{"compound": "Re5Nd12C15", "space_group": "P-62m, hexagonal", "method": "r2SCAN meta-GGA", "average net Bader charge per Nd atom [e]": 1.65, "average net Bader charge per Re atom [e]": 0.31, "average net Bader charge per C atom [e]": -1.43}